PBEsol on rescaled r²SCAN geometries predicts that an additional O atom in a-Ni50Ta50 (one simulation cell, top saddle of the lowest-energy percolating diffusion path, with Ni at 1.87 Å and Ta at 2.01, 2.05, 2.12 Å, ZPE neglected) (remark: not checked against measurements; the glass itself settled at a site, which makes this unsure; a most stable site has a host atom moved to another place, and a lower one may have been missed; for H in metallic glasses such barriers are mostly above the measured ones; a learned potential made the glass) has an activation energy of diffusion of 2.30 eV. PBEsol on rescaled r²SCAN geometries gives an extra S atom in amorphous Ti35Al15N50 (in one cell, at the highest saddle of the easiest endless path, with nearby atoms N 1.69, Ti 2.28, Ti 2.31, Ti 2.40 Å away, without zero-point energy) (remark: not checked against measurements; a most stable site has a host atom moved to another place, and a lower one may have been missed; an unconverged hop may be higher; for H in metallic glasses such barriers are mostly above the measured ones; a learned potential made the glass) an activation energy of diffusion of 4.68 eV.